DFT results

Within r²SCAN+rVV10, the band of the antisymmetric deformation of CH3 bonded to Si (6 modes per cell) at the reacting site before the step O-SiMe3* + SiH2(NEt2)2 → O-SiH2(NEt2)* + SiMe3(NEt2) (earlier: SiMe3(NMe2) binds at O-H and loses NMe2 as HNMe2) on α-cristobalite SiO2(101) with 4.9 single silanols per nm² (1.6 nm² cell) (remark: not checked against measurements) is found to have an infrared intensity (per cell, field normal to the surface) of 8.4 km/mol.